| Formula | Symmetry | Case | Theory | Volume per atom [Å^3/atom] |
|---|---|---|---|---|
| PbCdSeTe | R3m | +1.2% biaxial strain in the (10-10) plane | DFT (PBE) | 29.6 |
| Ru₂Ta₃ | P4/mmm, #123 | at 4.5 GPa | DFT (PBEsol) | 15.6 |
| ZnGePAs | R3m | -1% biaxial strain in the (0001) plane | PET-OMAD-S (machine-learned potential) | 21.0 |
| NbVAg₂O₆ | R3, #146 | - | DFT (PBE) | 12.1 |